Mn3CoSb5 (space group P63/mmc); r2SCAN+rVV10; largest atom-resolved magnetic moment 3.91 μB; μ_0M_s 0.74 T; absolute DOS spin polarization at E$_F$ 34 %; E(lowest non-FM order) − E(FM) 17 meV per magnetic atom
FeCN3H6S2 (space group C2/c); r2SCAN+rVV10; largest atom-resolved magnetic moment 3.29 μB; μ_0M_s 0.00 T; E(lowest non-FM order) − E(FM) -567 meV per magnetic atom
epsilon-titanium monoxide; r2SCAN+U; largest atom-resolved magnetic moment 0.56 μB; μ_0M_s 0.00 T; absolute DOS spin polarization at E$_F$ 0.00 %; E(lowest non-FM order) − E(FM) -23 meV per magnetic atom
tetragonal cobalt(II) selenide (space group P4/nmm, #129); r2SCAN+rVV10; largest atom-resolved magnetic moment 1.69 μB; μ_0M_s 0.00 T; absolute DOS spin polarization at E$_F$ 0.00 %; E(lowest non-FM order) − E(FM) -60.6 meV per magnetic atom
CaMn$_2$GeN$_4$ (space group P1, #1); r²SCAN; largest atom-resolved magnetic moment 3.55 μB; μ_0M_s 0.00 T; absolute DOS spin polarization at E$_F$ 0.00 %; E(lowest non-FM order) − E(FM) -113 meV per magnetic atom
Co2GaF7 (space group P-1); r2SCAN+U (remark: the magnetic order is undecided); largest atom-resolved magnetic moment 2.64 μB; μ_0M_s 0.30 T; E(lowest non-FM order) − E(FM) -6 meV per magnetic atom
MnWO4(SeO3) (space group P-3); r2SCAN+U+rVV10; largest atom-resolved magnetic moment 2.58 μB; E(lowest non-FM order) − E(FM) -5 meV per magnetic atom
NiSe$_4$ (space group P2$_1$, #4); r2SCAN+rVV10; largest atom-resolved magnetic moment 1.18 μB; μ_0M_s 0.00 T; absolute DOS spin polarization at E$_F$ 0.00 %